Calculated properties

We ran rev-vdW-DF2 on hexagonal Ta2InC (tantalum indium carbide) (space group P6_3/mmc) and found that its D(E) averaged from about 0.2 eV below to about 0.2 eV above EF is 0.404 states/eV per atom.